Be diffusion along the Σ5 (310)[001] symmetric tilt grain boundary in fcc Rh / r²SCAN (remark: this method missed its lab check) / relative energy of substitutional Be, referenced to the most stable Be state there: 0.48 eV / ΔE(Be_Rh–V_Rh) vs. the lowest-energy Be configuration there: 1.73 eV / energy penalty for Be as an interstitial or interstitialcy relative to its most stable state there: 0.00 eV